DFT results

the aqueous conversion of [TiO(NO3)(OH)(H2O)3] (distorted octahedral, singlet, ligand bound by 1 O) to [Ti(NO3)(OH)3(H2O)2] (octahedral, singlet, ligand bound by 1 O), balanced by liquid water; ligand, in any protonation state: nitrate by r²SCAN-D4/SMD//B3LYP-D4 with no outer waters (remark: not checked against measurements) => standard Gibbs energy change at 25 °C -14.6 kJ/mol
bare Mo(110) versus α-cristobalite SiO2(101) with 4.9 Si-H per nm², initial uptake of MoCl5 after the inhibitor (dimethylamino)trimethylsilane (100 Pa; a layer with a one-molecule gap in each cell wherever it stays), P_prec = 10 Pa by transition-state theory on r²SCAN+rVV10 (no better than guessing on published processes) (remark: this method missed its lab check on sticking probabilities; first steps on ideal surfaces, not a film's selectivity; the limits are for a further step that takes 1 s or no time; this approach missed its lab check on selectivity; uptake on Mo(110) may be too high) => lower limit of log10 of the uptake rate on Mo(110) over that on H-terminated cristobalite (250 °C) 9, lower limit of log10 of the uptake rate on Mo(110) over that on H-terminated cristobalite (400 °C) 8, lower limit of log10 of the uptake rate on Mo(110) over that on H-terminated cristobalite (550 °C) 7.4, upper limit of log10 of the uptake rate on Mo(110) over that on H-terminated cristobalite (250 °C) 13.2, upper limit of log10 of the uptake rate on Mo(110) over that on H-terminated cristobalite (400 °C) 11.3, upper limit of log10 of the uptake rate on Mo(110) over that on H-terminated cristobalite (550 °C) 10.1
gas-phase dissociation Mn(OAc)⁺ → Mn + OAc⁺ (rearranged) by ωB97M-V//ωB97X-D3(BJ) (remark: not checked against measurements) => fragmentation energy at 0 K 4.23 eV
clean Mo(110) surface, surface Mo atom (bonded to 10 Mo, and to 2 C of the adsorbate; 0.1 Å above the adsorbate-free surface's top heavy atom; one of 2 alike) beside intact adsorbed benzene, areal coverage of 0.89 per square nanometer by PBEsol ΔSCF on r²SCAN+rVV10 geometries (remark: its lab check passed, but had no case like this) => Mo 3d5/2 binding energy (referenced to the Fermi level, calibrated to one measured line) 227.76 eV, Mo 3d5/2 CLS relative to the substrate component -0.14 eV
m-HfO2, carbon substitutional on oxygen, O site, CN = 3 (Hf), d_avg = 2.08 Å, M = 0 μB (q = +4), 1 μB (q = +3), metastable at q = +4 by HISS (remark: it has rearranged away from the named sites; such values missed their lab check) => structural relaxation energy of the q = +4 state from the atomic positions of the q = +3 state 1.50 eV, S (q = +4, from the q = +3 geometry) 40, ħΩ (charge +4, +4/+3 configuration coordinate) 33 meV, structural relaxation energy of the q = +3 state from the atomic positions of the q = +4 state 1.50 eV, S (q = +3, from the q = +4 geometry) 40, ħΩ (charge +3, +4/+3 configuration coordinate) 33 meV
gas-phase protolysis Si(CH3)3(N(CH3)2) + HI → SiI(CH3)3 + HN(CH3)2 by transition-state theory with Eckart tunneling on PBE0-D3(BJ)//ωB97X-D3(BJ) (remark: the same calculation in ωB97M-V missed its lab check on rates; overstated, as the saddle lies below the reactants) => log10 k_HPL at 100 °C (k in cm³/molecule/s) -15.4, log10 k_HPL at 200 °C (k in cm³/molecule/s) -15.2, log10 k_HPL at 300 °C (k in cm³/molecule/s) -15.1, log10 k_HPL at 400 °C (k in cm³/molecule/s) -14.9
a-SiO2 (4.1 OH/nm²), band of the symmetric Si-Cl stretch of Cl bonded to Si (mixed with the skeletal bend at Si bonded to C, two Cl and O; one mode per cell) at the reacting site after the step O-H* + Si(nPr)Cl3 → O-Si(nPr)Cl2* + HCl, cell area 1.5 nm² by PBEsol (remark: one small patch, and a learned potential made the glass; the product may have lower forms) => average length of the bonds undergoing the stretching vibration 2.060 Å
amorphous Al2O3 surface with an OH density of 7.2 nm⁻², reaction O-H* + Mo(PhEt)2 → O-Mo(PhEt)(PhEt·H)* (Mo(PhEt)2 = bis(ethylbenzene)molybdenum) at a full inhibitor layer of aniline (bound by aniline + OH* → C6H6N* + H2O; 4.5 per nm²), 1.11 nm² supercell by r²SCAN+rVV10 (remark: not checked against measurements; a structure isn't fully relaxed; a surface atom is drawn up, over an unknown barrier; from a constrained structure, not a true saddle; one patch of a glass that a learned potential made; the slab has a lower form) => transition-state energy relative to the separated reactants 8.81 eV, transition-state energy difference between the inhibited and uninhibited surfaces (inhibited − uninhibited, each at its best site) 8.54 eV
bare, unpassivated (100) TiN, O atom (bonded to H and C, and to Ti of the surface) of intact adsorbed tBuCOOH, areal coverage of 0.86 per square nanometer by RPBE ΔSCF on r²SCAN+rVV10 geometries (remark: its lab check passed, but had no case like this; at best metastable, as a reacted form is lower) => O 1s binding energy (referenced to the Fermi level, calibrated to one measured line) 533.04 eV
first intermediate in the aqueous cleavage of the Si-O bond of Si(OH)2-O in the ring Si(OH)2O(Si(OH)2O) (a cluster model of strained SiO2) by H3PO4, 3 further explicit waters, etchant at 1 mol/L, associative path; at this point: adduct by ωB97M-V/SMD//B3LYP-D4 => Si–O(leaving group) Wiberg bond index 0.61, charge of the central Si in Knizia's intrinsic atomic orbital scheme 1.88 e, q_IAO(leaving O) -1.02 e
amorphous InGaZnO4 quenched at 3 K/ps, O atom (bonded to 2 In and 1 Zn at 1.99 to 2.05 Å), quenched sample no. 2, free of defects by HSE06 on r²SCAN geometries (remark: such values missed their lab check; a learned potential made the glass) => nuclear quadrupole coupling constant C_Q of ¹⁷O 4.40 MHz
HfZrO4 [P2_1, #4], nitrogen substitutional on oxygen, ordered alloy, Wyckoff position 2a, neighbors: 2 Zr + 1 Hf + 1 O, mean distance 2.21 Å by HSE06 (remark: not checked against measurements) => emission FWHM at 300 K for electron capture in charge state 0 0.68 eV
electron-impact cracking of Re(OH)4 gas to Re(OH)3⁺ + OH + 2e⁻ by CCSD(T)//ωB97X-D3(BJ) (remark: not checked against measurements; a ground state's spin is unsure) => minimum energy thermochemically required for the reaction at 0 K 11.04 eV
[Fe(C4H5O4)(OH)(H2O)4]⁺ cation in water, octahedral, sextet, ligand bound by 1 carboxyl O, protonated at carboxyl O; ligand, in any protonation state: succinate by ωB97M-V/SMD//B3LYP-D4 with no outer waters => HOMO energy level (E_HOMO) -10.570 eV, energy of the lowest unoccupied molecular orbital (which may be diffuse) -1.141 eV, Gibbs energy of solvation in a continuum solvent -376.0 kJ/mol, dipole moment about the center of mass 14.71 D
(010)-oriented 180° domain boundary in polar orthorhombic Zr0.75Hf0.25O2, space group Pca2_1, with the tetragonal pattern kept and the polar layers shifted by half a cell, cations ordered with one Hf in each 12-atom cell by HSE06 on r²SCAN+rVV10 geometries (remark: not checked against measurements; the cell's two walls differ) => domain wall energy 269.7 mJ/m², barrier to translate the whole wall by one step with each O remaining in its original cation tetrahedron 70.3 mJ/m²
manganese–osmium neutral-atom pair in isolation, most stable electronic state found, E = 0 for the dissociated atoms by scalar-relativistic r²SCAN (remark: not checked against measurements; lacks spin-orbit coupling, which matters here) => interatomic potential at 1 Å 130.7 eV, interatomic potential at 1.1 Å 76.24 eV, interatomic potential at 1.2 Å 43.41 eV, interatomic potential at 1.3 Å 23.85 eV, interatomic potential at 1.4 Å 12.38 eV, interatomic potential at 1.5 Å 5.813 eV